r²SCAN+SOC gives Bi substituting for Ti (site 2 of 2) in D024 TiPd3 in P63/mmc (1 in 12) a density of states within about 0.4 eV of the Fermi level of 0.387 states/eV per atom.
hybrid DFT (HSE06) predicts that a neutral vacancy on the Se sublattice (V_{Se}) (site 3 of 6) in TaW3S2Se6 in Pm (24-atom simulation cell) (remark: doubtful: the average over energy may be far from the value at the Fermi level itself, and can even change the other way) has a density of states within about 0.4 eV of the Fermi level of 0.088 states/eV per atom.
hybrid DFT (HSE06) gives a neutral Ba antisite on the In site (Ba_{In}) (next to 2 Ag and 3 In) in BaAgIn6 in P4/mmm (32-atom simulation cell) a density of states within about 0.4 eV of the Fermi level of 0.304 states/eV per atom.
DFT (r2SCAN) gives substitutional Ga on the Si site (Ga_{Si}) in GeSiC in I-4m2 (substituted fraction x = 1/10) a density of states within about 0.4 eV of the Fermi level of 0.102 states/eV per atom.
DFT-LDA gives Ba4Sr8MgIn3 in I4mm a density of states within about 0.4 eV of the Fermi level of 1.005 states/eV per atom.
DFT (PBEsol) gives substitutional Sn on the Sb site (Sn_{Sb}) in FrPbSb in C2/m (substituted fraction x = 1/12) a density of states within about 0.4 eV of the Fermi level of 0.258 states/eV per atom.
DFT (PBEsol) predicts that a neutral interstitial C atom (C_{i}) in MnAgZn in P4/nmm (24-atom simulation cell) (remark: doubtful) has a density of states within about 0.4 eV of the Fermi level of 0.489 states/eV per atom, a spin polarisation near the Fermi level of 4.61 %, a net spin moment of the cell of 0.913 μB and a largest spin moment on one atom of 1.468 μB.
hybrid DFT (HSE06) gives Ag2CuSnTe4 in I-42m a density of states within about 0.4 eV of the Fermi level of 0.399 states/eV per atom.
v2-sregTM predicts that a neutral Ti antisite on the Zr site (Ti_{Zr}) in ZrTiZn4 in F-43m (24-atom simulation cell) has a density of states within about 0.4 eV of the Fermi level of 0.623 states/eV per atom, a spin polarisation near the Fermi level of -13.53 %, a net spin moment of the cell of 9.026 μB and a largest spin moment on one atom of 0.991 μB.
r²SCAN+SOC gives Cd substituting for Al in Cu2ZnAlSe4 in I-42m (1 in 4) a density of states within about 0.4 eV of the Fermi level of 0.521 states/eV per atom.
hybrid DFT (HSE06) predicts that Zn substituting for Si (site 2 of 3) in Mg9Si5 in P63/m (1 in 10) has a density of states within about 0.4 eV of the Fermi level of 0.191 states/eV per atom.
r²SCAN+SOC gives Ag3SnSe3 in R-3 a density of states within about 0.4 eV of the Fermi level of 0.291 states/eV per atom.
DFT (r2SCAN) predicts that substitutional Li on the Al site (Li_{Al}) (site 1 of 2) in D022 tantalum trialuminide in I4/mmm (substituted fraction x = 1/27) has a density of states within about 0.4 eV of the Fermi level of 0.229 states/eV per atom.
HSE06+D3(BJ) gives Nb5Se2 in I4/mmm a density of states within about 0.4 eV of the Fermi level of 0.549 states/eV per atom.
hybrid DFT (HSE06) gives substitutional Ti on the Sc site (Ti_{Sc}) (8-fold site) in Sc5Si3 in P63/mcm (substituted fraction x = 1/30) a density of states within about 0.4 eV of the Fermi level of 0.444 states/eV per atom.
DFT (r2SCAN) gives a neutral interstitial C atom (C_{i}) in Mg6GaSn in P4/mmm (32-atom simulation cell) a density of states within about 0.4 eV of the Fermi level of 0.344 states/eV per atom.